{"compound": "Nb3Si2", "space_group": "P4/mbm, tetragonal", "system": "gold at the silicon position, 1 in every 12 substituted", "method": "vdW-DF-cx", "average DOS within approximately ±0.4 eV of the Fermi level [states/eV per atom]": 0.536}
{"compound": "HfZr2Cu", "space_group": "P4/mmm, tetragonal", "system": "tantalum at the hafnium position, 1 in every 8 substituted", "method": "DFT (PBEsol)", "average DOS within approximately ±0.4 eV of the Fermi level [states/eV per atom]": 0.891}
{"compound": "LaCu4Ga6", "space_group": "P-6m2, hexagonal", "system": "neutral copper-site vacancy (9-fold site), supercell size: 33 atoms", "method": "DFT (r2SCAN)", "average DOS within approximately ±0.4 eV of the Fermi level [states/eV per atom]": 0.324}
{"compound": "MnPt2Cu5", "space_group": "Pbam, orthorhombic", "system": "neutral manganese-site vacancy, supercell size: 32 atoms", "method": "HISS", "average DOS within approximately ±0.4 eV of the Fermi level [states/eV per atom]": 0.182, "spin polarization P close to the Fermi level [%]": -0.80, "net μ_spin per cell [Bohr magnetons]": 4.887, "maximum atom-resolved spin moment [Bohr magnetons]": 4.439}
{"compound": "AuInSn", "space_group": "Cm, monoclinic", "system": "cadmium at the indium position (site 2 of 4), 1 in every 12 substituted", "method": "hybrid DFT (HSE06)", "average DOS within approximately ±0.4 eV of the Fermi level [states/eV per atom]": 0.325}
{"compound": "skutterudite SrPt4Ge12", "method": "r2SCAN+SOC", "average DOS within approximately ±0.4 eV of the Fermi level [states/eV per atom]": 0.457}
{"compound": "ZrWMo2S8", "space_group": "P3m1, trigonal", "system": "neutral sulfur-site vacancy (site 4 of 8), supercell size: 36 atoms", "method": "optB88-vdW", "average DOS within approximately ±0.4 eV of the Fermi level [states/eV per atom]": 0.239}
{"compound": "TaGe2", "space_group": "P3112, trigonal", "system": "neutral germanium-site vacancy, supercell size: 27 atoms", "method": "AM05", "average DOS within approximately ±0.4 eV of the Fermi level [states/eV per atom]": 0.332}
{"compound": "Ti3GaN2", "space_group": "P63/mmc, hexagonal", "system": "oxygen at the nitrogen position, 1 in every 16 substituted", "method": "hybrid DFT (HSE06)", "average DOS within approximately ±0.4 eV of the Fermi level [states/eV per atom]": 0.362}
{"compound": "YIr3B2", "space_group": "P6/mmm", "method": "DFT-LDA", "average DOS within approximately ±0.4 eV of the Fermi level [states/eV per atom]": 0.367}
{"compound": "Ba4In2O", "space_group": "P21/m, monoclinic", "system": "neutral indium antisite on the barium site (site 1 of 3), supercell size: 28 atoms", "method": "hybrid DFT (HSE06)", "average DOS within approximately ±0.4 eV of the Fermi level [states/eV per atom]": 0.583}
{"compound": "NaMoO2", "space_group": "P-1, triclinic", "method": "hybrid DFT (HSE06)", "average DOS within approximately ±0.4 eV of the Fermi level [states/eV per atom]": 0.000}